First-principles data

quartz (SiO2) (P3221), Al substitutional on Si adjacent to the H interstitial, charge state 0, C1 symmetry / HSE06 at r²SCAN's lattice / H–O bond length at the defect 0.976 Å / H···A distance (A = nearest acceptor faced by the defect H, here O) 2.189 Å